Computed values

| Crystal | Symmetry | System | Theory | Remark | A_iso(⁷⁵As) [MHz] | ⁷⁵As dipolar hyperfine coupling A_dip (A∥ = A_iso + 2A_dip) [MHz] |
|---|---|---|---|---|---|---|
| zinc-blende GaAs | F-43m | Se on As's site next to a vacancy of Ga, charge 0, spin 1, about Cs symmetry, nucleus: As with 4 Ga at 2.45 to 2.47 Å, 4.06 Å from the atom with the most spin, mean of 2 alike | r2SCAN on HSE06 geometries | the ground state is unsure; the isotropic part lacks core polarization; in a test radical the isotropic part was over 25% off the all-electron value | 9.93 | 8.64 |